DFT results

Task: estimate the transition-state theory on rev-vdW-DF2//r2SCAN+rVV10 result for the reaction [C5H4N]* + HfCp(NMe2)3 → NMe2* + [C5H4N]Hf(C5H5)(NMe2)2* (HfCp(NMe2)3 = (cyclopentadienyl)tris(dimethylamido)hafnium) at a full inhibitor layer of pyridine (bound by pyridine → C5H4N* + ½ H2; 4.7 per nm²), less one molecule per cell, on bare W(110) surface (1.48 nm² cell, gas at 10 Pa) (remark: not checked against measurements; a structure isn't fully relaxed; from a constrained structure, not a true saddle; the final products' energy is unknown; with estimated vibrations).
Answer: log10 of the net rate per site in s⁻¹, ignoring competing reactions (150 °C) -29.8, log10 of the net rate per site in s⁻¹, ignoring competing reactions (250 °C) -25.5 and log10 of the net rate per site in s⁻¹, ignoring competing reactions (350 °C) -22.5

Task: estimate the transition-state theory on r2SCAN+rVV10 result for the reaction N-H* + Ru(tmm)(CO)3 → N-Ru(CO)3(tmm·H)* (Ru(tmm)(CO)3 = tricarbonyl(trimethylenemethane)ruthenium) at a full inhibitor layer of acetic acid (bound by AcOH + NH2* → C2H3O2* + NH3; 4.3 per nm²), less one molecule per cell, on NH2/NH-terminated amorphous Si3N4 (4.3 NH2/nm², 4.3 NH/nm²) (1.16 nm² cell, gas at 10 Pa) (remark: not checked against measurements; from a constrained structure, not a true saddle; its edge-sharing tetrahedra may be unusually reactive; one patch of a glass that a learned potential made; the product can fall back, so it assumes a further step that takes 1 s; the slab has a lower form; the true top may be higher; with estimated vibrations).
Answer: log10 of the net rate per site in s⁻¹, ignoring competing reactions (150 °C) -18.9, log10 of the net rate per site in s⁻¹, ignoring competing reactions (250 °C) -17.9 and log10 of the net rate per site in s⁻¹, ignoring competing reactions (350 °C) -17.2

Task: estimate the transition-state theory on r2SCAN+rVV10 result for the reaction MoO2Cl2 → MoO2Cl* + Cl* at a full inhibitor layer of ethanol (bound by EtOH + OH* → C2H5O* + H2O; 5.9 per nm²) on amorphous HfO2 with 6.7 OH per nm² (1.19 nm² cell, gas at 10 Pa) (remark: not checked against measurements; one patch of a glass that a learned potential made; the product can fall back, so it assumes a further step that takes 1 s; with estimated vibrations).
Answer: log10 of the net rate per site in s⁻¹, ignoring competing reactions (250 °C) -17.6, log10 of the net rate per site in s⁻¹, ignoring competing reactions (400 °C) -16.8 and log10 of the net rate per site in s⁻¹, ignoring competing reactions (550 °C) -16.2

Task: estimate the transition-state theory on optB88-vdW//r2SCAN+rVV10 result for the reaction Ru(dmbd)(CO)3 → Ru(dmbd)(CO)2* + CO* (Ru(dmbd)(CO)3 = tricarbonyl(2,3-dimethylbutadiene)ruthenium) on clean TiN (100) facet (1.16 nm² cell, gas at 10 Pa) (remark: r2SCAN+rVV10 missed its lab check on sticking probabilities; the product can fall back, so it assumes a further step that takes 1 s; with estimated vibrations).
Answer: log10 of the net rate per site in s⁻¹, ignoring competing reactions (150 °C) -2.5, log10 of the net rate per site in s⁻¹, ignoring competing reactions (250 °C) -4.0, log10 of the net rate per site in s⁻¹, ignoring competing reactions (350 °C) -6.0 and log10 of the net rate per site in s⁻¹, ignoring competing reactions (450 °C) -7.4